DFT results

amorphous InGaZnO4 of low density (5.53 g/cm³), In atom (neighbours O at 2.12, 2.15, 2.26 and 2.28 Å; H at 1.72 Å; nearest metal Zn at 3.24 Å; 1.72 Å from the defect) at interstitial H (charge -1; as H on metal; nearest metals In at 1.7 Å, Ga at 2.9 Å, In at 2.9 Å, Ga at 3.4 Å and Ga at 3.5 Å) | LAK on r²SCAN geometries (remark: such values missed their lab check, which had only other elements; a learned potential made the glass; usually not the lowest form at this charge; includes a lasting rearrangement of the glass) | ¹¹⁵In quadrupole coupling C_Q (eQV_zz/h) -501 MHz | EFG asymmetry parameter η 0.69